Computed values

crystal  symmetry  system  theory  remark  change in fault energy per 1% of sites, estimated for a dilute random solid solution [mJ/m²]
Os (osmium)  P6$_{3}$/mmc, hexagonal  substitutional Mn solute on the Os site at the (0001) deformation fault (I2)  r²SCAN  this method missed its lab check  -17.3